Calculated properties

C (Fd-3m), Sn on C's site next to interstitial C, charge -1, Cs symmetry by r2SCAN meta-GGA (remark: the defect has a further local mode, which wasn't calculated) → average distance between the defect C atom and 2 neighboring C atoms 1.347 Å, total spin magnetic moment 1 Bohr magnetons
4H-SiC, carbon interstitial neighboring a vanadium atom occupying a silicon lattice site, 4H polytype, charge state +2, point group Cs by PBEsol at r2SCAN's lattice (remark: further local modes may be missing) → average distance between the defect C atom and 2 neighboring C atoms 1.452 Å